First-principles data

With RPBE//r2SCAN+rVV10, we obtain for the reaction GaCH3(g) → GaCH3* (adsorption of a growth species) on clean Si(111)-2×2 adatom surface (1.54 nm² surface cell) (remark: not checked against measurements; includes a rearrangement of the surface) an adsorption energy Ead (more negative means stronger binding) of -1.58 eV.